Simulation summary

Within HSE06 (partly with r2SCAN force constants) + T-matrix and Boltzmann transport, Br on C's site in 3C-SiC (F-43m) (charge +1, no free-carrier scattering) (remark: the same calculation in r2SCAN missed its lab check on dopants that give free carriers; the defect's scattering is probably a little low; may not be converged in the phonon mesh; rough, as it's largely extrapolated to long waves; from a small supercell, whose images affect the defect strongly) is found to have a phononic thermal conductivity at 300 K with 1 × 10²¹ defects per cubic centimetre of 75.6 W m-1 K-1.